Simulation summary

compound	symmetry	system	method	largest eigenvalue of the on-site force-constant matrix (all other atoms held fixed) [eV/Å²]	intermediate principal value of the onsite force-constant tensor Φii (all other atoms clamped) [eV/Å²]	smallest eigenvalue of the on-site force-constant matrix with all other atoms held fixed [eV/Å²]
diamond cubic Si	Fd-3m	Sb on Si's site next to interstitial O, charge +1, C1 but nearly Cs symmetry, atom: the defect's O, with 2 Si as neighbours	r²SCAN	64.7	1.36	0.88